PbZrO3 (space group Imma) / r2SCAN meta-GGA / me* along b: 0.23 m_e / me* along a: 0.44 m_e / electron effective mass along c: 0.50 m_e
H2SeO3 (space group P2_12_12_1) / r²SCAN+rVV10 / electron effective mass along c: 0.96 m_e / me* along a: 2.1 m_e / me* along b: 2.4 m_e